Computed values

ωB97M-V/SMD//B3LYP-D4 with no outer waters predicts that [Ni(NH₃)₂(H₂O)₄]²⁺(aq) (S = 1 state in an octahedral environment) has a HOMO energy of -10.132 eV, a LUMO energy (may be a diffuse state) of 0.459 eV, a continuum solvation energy of -873.0 kJ/mol and a dipole moment (about the center of mass) of 2.50 D.

ωB97M-V/SMD//B3LYP-D4 with no outer waters predicts that [Fe(NO₃)(H₂O)₅]⁺(aq) (octahedral, quintet, ligand bound by 1 O; ligand, in any protonation state: nitrate) has a HOMO energy of -8.914 eV, a LUMO energy (may be a diffuse state) of 0.409 eV, a continuum solvation energy of -405.7 kJ/mol and a dipole moment (about the center of mass) of 20.51 D.

ωB97M-V/SMD//B3LYP-D4 with no outer waters gives aqueous [Ni(NH2OH)3(H2O)3]²⁺ (octahedral, triplet, ligand bound by 3 amine N, protonated at O on N ×3; ligand, in any protonation state: hydroxylamine) a HOMO energy of -10.239 eV, a LUMO energy (may be a diffuse state) of 0.572 eV, a continuum solvation energy of -838.7 kJ/mol and a dipole moment (about the center of mass) of 3.37 D.

ωB97M-V/SMD//B3LYP-D4 with no outer waters predicts that aqueous C3H8NO2S⁺ (singlet, protonated at amine N, carboxyl O and thiol S; ligand, in any protonation state: L-cysteinate) has a HOMO energy of -9.690 eV, a LUMO energy (may be a diffuse state) of 0.701 eV, a continuum solvation energy of -314.4 kJ/mol and a dipole moment (about the center of mass) of 7.75 D.

ωB97M-V/SMD//B3LYP-D4 with no outer waters predicts that [NbO(C₆H₄O₂)(OH)₂(H₂O)]- (solvent: water) (distorted octahedral, singlet, ligand bound by 2 phenolic O; ligand, in any protonation state: catecholate) has a HOMO energy of -7.621 eV, a LUMO energy (may be a diffuse state) of 0.775 eV, a continuum solvation energy of -315.5 kJ/mol and a dipole moment (about the center of mass) of 12.26 D.

ωB97M-V/SMD//B3LYP-D4 with no outer waters gives aqueous [In(C3H5NO2S)(H2O)4]⁺ (distorted octahedral, singlet, ligand bound by 1 amine N and 1 thiol S; ligand, in any protonation state: L-cysteinate) a HOMO energy of -8.850 eV, a LUMO energy (may be a diffuse state) of 0.090 eV, a continuum solvation energy of -511.9 kJ/mol and a dipole moment (about the center of mass) of 27.61 D.

ωB97M-V/SMD//B3LYP-D4 with no outer waters gives aqueous-phase [Ta(C₃H₂O₄)(C₃H₃O₄)(OH)₂(H₂O)] (distorted octahedral, singlet, ligand bound by 3 carboxyl O, protonated at carboxyl O; ligand, in any protonation state: malonate) a HOMO energy of -10.491 eV, a LUMO energy (may be a diffuse state) of 0.398 eV, a continuum solvation energy of -156.6 kJ/mol and a dipole moment of 11.40 D.

ωB97M-V/SMD//B3LYP-D4 with no outer waters predicts that [Ga(C₆H₅O₇)(OH)(H₂O)₂]- (solvent: water) (octahedral, singlet, ligand bound by 1 alcohol O and 2 carboxyl O, protonated at carboxyl O; ligand, in any protonation state: citrate) has a HOMO energy of -9.546 eV, a LUMO energy (may be a diffuse state) of 0.615 eV, a continuum solvation energy of -372.5 kJ/mol and a dipole moment (about the center of mass) of 17.79 D.